According to PBEsol, the band of the bend of OH bonded to Ta (mixed with the antisymmetric Ta-O stretch of OH bonded to Ta; the 3rd highest in wavenumber of 3 such; one mode per cell) at the reacting site before the step Ta-O-H* + HfCl4 → Ta-O-HfCl3* + HCl (earlier: TaCl5 binds at O-H and loses Cl as HCl, then H2O replaces the grafted group's Cl with OH, releasing HCl (four times)) on OH-terminated α-cristobalite SiO$_2$(101) with 4.9 single Si-OH groups per nm² (supercell cross-section 1.6 nm²) (remark: not checked against measurements) has an IR intensity per cell with the field normal to the surface of 15 km/mol.